With DFT (PBE), we obtain for Ta3B2Si [P-3m1] a density of states within about 0.2 eV of the Fermi level of 0.380 states/eV per atom.